Calculated properties

A-type La2O3, oxygen vacancy defect (Vac_O), charge -2, spin 1, on the O site with 4 La at a mean 2.39 Å, about C3v symmetry, nucleus: La with 7 O at 2.37 to 2.77 Å, 6.02 Å from the atom with the most spin / r2SCAN on HSE06 geometries (remark: hardly checked against measurements for such a metal; the orbital term is left out, and may be large; the isotropic part lacks core polarization) / A_iso(¹³⁹La) -65.6 MHz / ¹³⁹La dipolar hyperfine term A_dip (A∥ = A_iso + 2A_dip) -6.01 MHz